* B2 YZn in Pm-3m, (211) surface: r2SCAN work function 3.3 eV